DFT results

the reaction Ru(PhEt)* → Ru(cyclo[C(CH2CH2)CHCHCHCHCH])* + H* on Ru(10-15), PhEt: ethylbenzene by harmonic transition-state theory on RPBE//rev-vdW-DF2 → log10(kf/s⁻¹) at 200 °C 9.3, log10(kf/s⁻¹) at 300 °C 9.9, log10(kf/s⁻¹) at 400 °C 10.3, common logarithm of the rate constant of the back reaction in s⁻¹ per site, at 300 °C and unit coverages 6.2
*SiCl → *Cl + *Si on Rh(211), Si precoverage 23.4 atoms/nm², 1.07 nm² cell by harmonic transition-state theory on optB88-vdW//rev-vdW-DF2 (remark: the same calculation in rev-vdW-DF2 missed its lab check on clean surfaces' barriers; the surface itself rearranges; the layer rearranges into a lower form than its reference; an adsorbed state may be short-lived; the layer has a lower arrangement that the search missed; the barrier may be far too high, as the path may not begin at the reactant's lowest pose; counts from the reactant's rearranged layer; the top may be too high, as its layer is in a higher form than the reactant's; only an estimate, as no saddle converged; may be too fast, as any rise to the separated fragments isn't counted) → log10(kf/s⁻¹) at 200 °C 7.1, log10(kf/s⁻¹) at 300 °C 8.1, log10(kf/s⁻¹) at 400 °C 8.7